{"formula": "a 3-atom Au cluster on TiN(111), with a full layer of NH in the places of the next N", "case": "unreacted with the surface", "xc": "r2SCAN+rVV10", "remark": "this method missed its lab check; an idealized termination", "energy of the heaped or upright form less the flat-lying form [eV]": 0.82}
{"formula": "supported Mo_6 cluster on bare α-Al2O3(0001)", "case": "no reaction with the surface", "xc": "r2SCAN+rVV10", "remark": "this method missed its lab check; the flat form isn't level", "energy of the heaped or upright form less the flat-lying form [eV]": -0.12}
{"formula": "a 3-atom Co cluster on bare monoclinic HfO2(-111)", "case": "unreacted with the surface", "xc": "rev-vdW-DF2", "remark": "the same calculation in r2SCAN+rVV10 missed its lab check; the heaped form may be barely stable, or a saddle", "energy of the heaped or upright form less the flat-lying form [eV]": 0.37}
{"formula": "Cu_4 on unpassivated Ge(100) p(2×2) (buckled-dimer reconstruction)", "case": "no reaction with the surface", "xc": "HSE06+D3(BJ)//r2SCAN+rVV10", "remark": "the same calculation in r2SCAN+rVV10 missed its lab check; may include a change of the surface itself; an atom lies within the surface", "energy of the heaped or upright form less the flat-lying form [eV]": 0.13}
{"formula": "a 5-atom Au cluster on bare TaC(100)", "case": "unreacted with the surface", "xc": "DFT-PBEsol", "remark": "the same calculation in r2SCAN+rVV10 missed its lab check; a larger cell may hold a lower, longer shape", "energy of the heaped or upright form less the flat-lying form [eV]": -0.45}
{"formula": "a 4-atom Ru cluster on bare tetragonal W2N(001), of the β-Mo2N type", "case": "unreacted with the surface", "xc": "DFT-PBEsol", "remark": "the same calculation in r2SCAN+rVV10 missed its lab check; rests on an intact structure that is metastable against reacting with the surface; the surface is metastable, as it has a lower form", "energy of the heaped or upright form less the flat-lying form [eV]": 0.98}
{"formula": "a 4-atom Ag cluster on monolayer WS2", "case": "unreacted with the surface", "xc": "HSE06+D3(BJ)//r2SCAN+rVV10", "remark": "the same calculation in r2SCAN+rVV10 missed its lab check", "energy of the heaped or upright form less the flat-lying form [eV]": -0.07}
{"formula": "cluster of 3 Ir atoms on Cu(111)", "case": "no reaction with the surface", "xc": "DFT-PBEsol", "remark": "the same calculation in r2SCAN+rVV10 missed its lab check", "energy of the heaped or upright form less the flat-lying form [eV]": 1.70}
{"formula": "cluster of 4 Sn atoms on Co(0001)", "case": "no reaction with the surface", "xc": "r2SCAN+rVV10", "remark": "this method missed its lab check", "energy of the heaped or upright form less the flat-lying form [eV]": 1.19}
{"formula": "Pt_4 cluster on the clean distorted cubic TaN(100) surface", "case": "no reaction with the surface", "xc": "r2SCAN+rVV10", "remark": "this method missed its lab check; rests on an intact structure that is metastable against reacting with the surface; the slab's magnetism may be an artefact; a soft, vacancy-free slab, unlike the real crystal", "energy of the heaped or upright form less the flat-lying form [eV]": 1.50}
{"formula": "supported W_4 cluster on bare β-phase Mo2N(001)", "case": "no reaction with the surface", "xc": "RPBE", "remark": "the same calculation in r2SCAN+rVV10 missed its lab check; rests on an intact structure that is metastable against reacting with the surface", "energy of the heaped or upright form less the flat-lying form [eV]": 1.21}
{"formula": "Al_6 cluster on α-cristobalite SiO2(101) functionalized with F at 4.9 per nm²", "case": "no reaction with the surface", "xc": "r2SCAN+rVV10", "remark": "this method missed its lab check; rests on an intact structure that is metastable against reacting with the surface; the flat form isn't level", "energy of the heaped or upright form less the flat-lying form [eV]": -0.97}